DFT results

Q: What does r²SCAN give for monoclinic intermetallic TiRuPt [Cm]?
A: The electrons per atom (filled shells, Ti 3d) is 2.8, the band centre from the Fermi level (filled shells, Ti 3d) is -2.42 eV, the electrons per atom (filled shells, Ru 4d) is 7.3, the band centre from the Fermi level (filled shells, Ru 4d) is -2.61 eV, the electrons per atom (filled shells, Pt 5d) is 8.8 and the band centre from the Fermi level (filled shells, Pt 5d) is -4.10 eV.